Calculated properties

Compound, Symmetry, Theory, Result
cubic LaTa4O12, Im-3m, r²SCAN, saturation magnetisation μ_0M_s 0.047 T; spin polarization P at the Fermi energy -74 %
trigonal KMgUCl6, P-31c, r²SCAN+U, saturation magnetisation μ_0M_s 0.13 T
Sr3CrNb2O9, P-3m1, r²SCAN+U, saturation magnetisation μ_0M_s 0.12 T; spin polarization P at the Fermi energy -100 %
monoclinic V4Fe, C2/m, r²SCAN, saturation magnetisation μ_0M_s 0.067 T; spin polarization P at the Fermi energy -32 %
tetragonal Ti2FeAl2, I41/amd, r²SCAN, saturation magnetisation μ_0M_s 0.008 T; spin polarization P at the Fermi energy -34 %
monoclinic Ba3Fe2ScO8, P2/c, r²SCAN+U, saturation magnetisation μ_0M_s 0.48 T; spin polarization P at the Fermi energy 100 %
tetragonal Fr2MnBr5, I4mm, r²SCAN+U+rVV10, saturation magnetisation μ_0M_s 0.15 T
rhombohedral SrPdGaAl, R3m, r²SCAN, saturation magnetisation μ_0M_s 0.084 T; spin polarization P at the Fermi energy 43 %
tetragonal YFe2GeP, I4mm, r²SCAN, saturation magnetisation μ_0M_s 0.74 T; spin polarization P at the Fermi energy -53 %
monoclinic TlFeCrS3, P21/m, r²SCAN, saturation magnetisation μ_0M_s 0.092 T; spin polarization P at the Fermi energy -100 %
rhombohedral La8As3P3N, R-3m, r²SCAN+rVV10, saturation magnetisation μ_0M_s 0.035 T; spin polarization P at the Fermi energy 11 %
orthorhombic V2Rh3Pt3, Pmmm, r²SCAN, saturation magnetisation μ_0M_s 0.11 T; spin polarization P at the Fermi energy 32 %
WMo3Cr4, Pmmm, r²SCAN, saturation magnetisation μ_0M_s 0.083 T; spin polarization P at the Fermi energy -9 %
Sr2CoHfO6, P4/mmm, r²SCAN+U, saturation magnetisation μ_0M_s 0.28 T; spin polarization P at the Fermi energy 100 %
triclinic Ca2Ac3NpN6, P-1, r²SCAN, saturation magnetisation μ_0M_s 0.11 T
tetragonal Ag2PO4, I4/mmm, r²SCAN, saturation magnetisation μ_0M_s 0.066 T; spin polarization P at the Fermi energy -15 %